Simulation summary

| compound | space group | case | theory | remark | result |
|---|---|---|---|---|---|
| Ta2NbAu6Ga3 | Cmmm | - | GGA-PBEsol | - | computed Eg 0.0 eV |
| MnFe2 | No. 63 | under biaxial strain of +1.2% in the (100) plane | HSE06 hybrid DFT | - | computed Eg 0.0 eV |
| Li2CuSn | No. 216 | - | GGA-PBEsol | without LO-TO splitting | highest-frequency Γ mode without LO–TO splitting 394 cm-1 |
| SrYAl4 | F-43m | - | SevenNet-l3i5 (machine-learned potential) | - | atomic volume 22 Å^3/atom |
| CsMgAgSe2 | No. 67 | - | GGA-PBEsol | - | ε∞ (isotropic average) 5.167; n∞ (orientational average) 2.273 |
| Cs3K3BrCl2I3 | No. 8 | - | PET-OMAD-S (machine-learned potential) | - | isotropic aggregate VS 1.291 km s⁻¹; elastic Debye temperature θD 123.0 K |
| Gd2Cu2GeSn | No. 187 | - | r2SCAN meta-GGA | - | enthalpy of formation -0.6 eV atom⁻¹ |
| Au2Al | No. 12 | - | r2SCAN+SOC | - | atomic volume 17 Å^3/atom |
| AlGaNP | P1 | - | revPBE0 | - | computed Eg 0.7 eV |
| lithium aluminum oxide | No. 122 | lattice fixed to that of LiGaO2 | r2SCAN meta-GGA | - | average distance from each atom to its closest neighbor 1.852 Å; average Al-site bond length (4 nearest neighbors) 1.786 Å |
| Ti3TaNi2 | No. 42 | lattice fixed to that of Zr3TaNi2 | GGA-PBEsol | - | density of electronic states g(E) within roughly 0.2 eV on either side of the Fermi level 1.477 states/eV per atom; isotropically averaged Drude plasma energy 2.108 eV; directionally averaged resistivity–mean free path product 18.94 10⁻¹⁶ Ω m² |
| Ba2ZnF6 | P-3m1 | - | DD-RSH-CAM | - | computed Eg 12.1 eV |
| Cd5Hg3S8 | No. 156 | - | r2SCAN+D3(BJ)-ATM+SOC | - | atomic volume 25 Å^3/atom |
| Fe6Al3VSi2 | No. 65 | - | OFR2 | - | density of electronic states g(E) within roughly 0.4 eV on either side of the Fermi level 0.730 states/eV per atom |
| TaW5 | Cmmm | -1.2% uniaxial strain along [001] | GGA-PBEsol | without LO-TO splitting | highest-frequency Γ mode without LO–TO splitting 225 cm-1 |
| barium fluorosilicate | No. 166 | ε = +3% along [0001], all other strain components zero | r2SCAN meta-GGA | without LO-TO splitting | highest-frequency Γ mode without LO–TO splitting 707 cm-1 |